First-principles data

When MnO6RuSr2 [I4/mmm] is calculated with DFT (r2SCAN), the magnetic moment is 0.00 μ_B/atom. We ran HSE06+D3 on MgBrCl [P2/m] and found that its mean atomic volume is 23.6 A^3/atom. We ran GW (G₀W₀@r2SCAN) on RbSe2Tl [I4/mcm] (start: r²SCAN) and found that its theoretical band gap is 2.29 eV. When Ga2GeSe [P-4m2] is calculated with DFT (r2SCAN), the mean atomic volume is 23.8 A^3/atom.